monoclinic CrVI₃Cl [C2/c] by r2SCAN+U+rVV10 → net magnetization 0.00 μB per atom
Ni2Ta9S6 [P-62m] by r2SCAN+rVV10 → E_form -0.85 eV per atom
Yb2SbF7 [Cmcm] by PBE → E_form -3.07 eV per atom
monoclinic LiCuNbBr₇ [C2] by r2SCAN+rVV10 → volume per atom 27.0 Å³/atom